r²SCAN gives tetragonal CaAg2CuF8 in I-4, #82 a density of states within about 0.4 eV of the Fermi energy of 0.279 states/eV per atom, a near-EF spin polarization of 54.34 % and a highest spin magnetic moment among all atomic sites of 0.660 Bohr magnetons. WC gives SrFeAlSe4 in P4/nbm (at 3 GPa) a density of states within about 0.4 eV of the Fermi energy of 0.442 states/eV per atom, a near-EF spin polarization of -12.46 % and a highest spin magnetic moment among all atomic sites of 3.223 Bohr magnetons. AM05 predicts that orthorhombic Ag3BiO4 in Amm2, #38 has a density of states within about 0.4 eV of the Fermi energy of 0.556 states/eV per atom. r2SCAN+rVV10 predicts that CrCoPt6 in P4mm (-1% biaxial strain in the (001) plane) has a density of states within about 0.4 eV of the Fermi energy of 0.984 states/eV per atom and a highest spin magnetic moment among all atomic sites of 3.220 Bohr magnetons. GGA-PBEsol gives Rh6PdCu in C2/m (C2/m order with 50% unlike pairs) (remark: doubtful: the average over energy may be far from the value at the Fermi level itself, and can even change the other way) a density of states within about 0.4 eV of the Fermi energy of 1.341 states/eV per atom. DFT-LDA predicts that trigonal Ni5Au3In4 in P3m1, #156 has a density of states within about 0.4 eV of the Fermi energy of 0.651 states/eV per atom. AM05 gives monoclinic Ti6C5N in C2/m, #12 a density of states within about 0.4 eV of the Fermi energy of 0.207 states/eV per atom. LAK predicts that Pt3Ni2CuAl6 in Cmmm has a density of states within about 0.4 eV of the Fermi energy of 0.341 states/eV per atom.